Computed values

Formula, Space group, Case, Method, Result
Ca4MgAu, F-43m, "V(Au)×, gold-rich environment", r²SCAN, unrelaxed formation energy 2.16 eV
ScRhIrSi2, I-4m2, "V(Sc)×, scandium-rich environment", r²SCAN, unrelaxed formation energy 3.85 eV; change of net moment 0.0 μB
EuPdCd, Pnma, "neutral Pd vacancy, Pd-rich", r²SCAN, unrelaxed formation energy 1.56 eV; change of net moment 0.3 μB
3R beta-copper thiocyanate, R3m, "V(N)×, nitrogen-rich environment", r²SCAN, unrelaxed formation energy 4.36 eV; change of net moment 1 μB